First-principles data

According to PBE, Cu2GaAlO4 [P2/m, #10] (at a pressure of 7.5 GPa) (remark: doubtful) has a hole effective mass m_h* harmonically averaged over directions of 1.034 m₀.